compound & method & remark & ground-state charge for electron chemical potential at midgap [e] & upper limit of the stable charge-state range [e] & most negative thermodynamically stable charge [e] \\
\hline
lithium adatom on a free-standing trigonal-prismatic (2H) MoSe$_{2}$ monolayer & dielectric-dependent range-separated hybrid r2SCAN & a charge is only barely stable & 1 & 1 & -1 \\
SH on Se's site in free-standing monolayer InSe & dielectric-dependent range-separated hybrid r2SCAN & - & 1 & 1 & -1 \\